| crystal | symmetry | system | functional | remark | top zone-centre optical mode [cm^-1] |
|---|---|---|---|---|---|
| AlB2-type NbB2 | - | biaxial ε_∥ = +1.6%, (10-10) plane | hybrid DFT (HSE06) | without LO-TO splitting | 839 |
| Rb2KAt3 | P-3m1 | - | DFT (LDA) | without LO-TO splitting | 123 |
| InScGaN3 | P2/m | - | MACE-MPA-0 (machine-learned potential) | without LO-TO splitting | 576 |
| MoAl4 | R-3m | - | hybrid DFT (HSE06) | without LO-TO splitting | 335 |
| Fe3CrZr2 | R-3m | - | PET-OMat-S (machine-learned potential) | not the ground state; without LO-TO splitting | 321 |
| NiCoLaP2 | I-4m2 | +2% biaxial (001) strain at constant perpendicular cell length | PET-OMat-S (machine-learned potential) | without LO-TO splitting | 309 |
| Ga4In3P6As | R3m | +3% biaxial (0001) strain at constant perpendicular cell length | DFT-PBEsol | without LO-TO splitting | 354 |
| InCu | P6_3/mmc | uniaxial [1-100] strain of -3% | DFT (LDA) | doubtful: the k-mesh, or the interpolation on it, may be too coarse; without LO-TO splitting | 260 |
| W2InLuO8 | P-3m1 | - | PET-MAD-S 1.6 (machine-learned potential) | without LO-TO splitting | 965 |
| RhMoZrHf | P4mm | external pressure of 6 GPa | PET-OMat-S (machine-learned potential) | without LO-TO splitting | 218 |
| InTa3 | P4/mmm | - | DFT-PBEsol | without LO-TO splitting | 184 |
| Pt3V | Pm-3m | uniaxial [001] strain of -1.5% | DFT (r2SCAN) | without LO-TO splitting | 193 |